DFT results

PbHg2ZnTe4 [Pmm2] was studied in DFT-PBEsol, where its E_form equals -0.17 eV atom⁻¹.

Within optB88-vdW, Hf2ZrRh [P4/mmm] is found to have an E_form of -0.47 eV atom⁻¹.

Within DFT-PBEsol, CsRbZnS [F-43m] is found to have an E_form of -0.46 eV atom⁻¹.

Within vdW-DF-cx, KZn2AlS4 [I-42m] (remark: doubtful: it includes the strain energy of another functional's geometry) is found to have an E_form of -1.04 eV atom⁻¹.

Within DFT-PBEsol, Rb2CaCl2I2 [I4/mmm] is found to have an E_form of -2.01 eV atom⁻¹.

Within PET-MAD-S 1.6 (machine-learned potential), Y3Li2Ag [P4/mmm] is found to have an E_form of -0.05 eV atom⁻¹.

Sr2PdAlGa2 [P-6m2] was studied in PET-OMat-S (machine-learned potential), where its E_form equals -0.51 eV atom⁻¹.

Within hybrid DFT (HSE06), K2NaZnF6 [Fm-3m] is found to have an E_form of -2.39 eV atom⁻¹.

Within hybrid DFT (HSE06), Ta3Mo5 [Amm2] is found to have an E_form of -0.14 eV atom⁻¹.

CaPb2SnTe4 [P2/m] was studied in r2SCAN+SOC (remark: doubtful: it includes the strain energy of another functional's geometry), where its E_form equals -0.73 eV atom⁻¹.

Within DFT (r2SCAN), CaY2O4 [Fd-3m] is found to have an E_form of -3.64 eV atom⁻¹.

Within DFT-PBEsol, TaV3Pd4 [I4mm] is found to have an E_form of -0.22 eV atom⁻¹.

Hf4CuZn [P4/mmm] was studied in hybrid DFT (HSE06), where its E_form equals -0.16 eV atom⁻¹.

AgBS2 [C2/c] was studied in r2SCAN+rVV10 (remark: doubtful: it includes the strain energy of another functional's geometry), where its E_form equals -0.35 eV atom⁻¹.

Ti4Si3Pt [Cmmm] was studied in r2SCAN+SOC, where its E_form equals -0.70 eV atom⁻¹.

Within optB86b-vdW, Cu4SnSiS6 [Cm] is found to have an E_form of -0.48 eV atom⁻¹.